Calculated properties

compound; symmetry; system; theory; result
monoclinic trivanadium heptoxide; C2/c; -; r²SCAN; "theoretical density 3.79 g/cm^3; E_compound − E_competing phases 41 meV/atom; cohesive energy of the solid 5.88 eV per atom"
monoclinic lanthanum iron fluoride (LaFeF₆); C2/m; -; r²SCAN+U; theoretical density 4.67 g/cm^3
monoclinic Zr₃P₄S₁₀; C2/m; spin polarization neglected; r²SCAN+rVV10; "theoretical density 2.92 g/cm^3; cohesive energy of the solid 4.60 eV per atom"
monoclinic zirconium tungsten oxide (ZrWO₄); C2/m; -; r²SCAN; "theoretical density 8.08 g/cm^3; E_compound − E_competing phases 139 meV/atom; cohesive energy of the solid 6.95 eV per atom"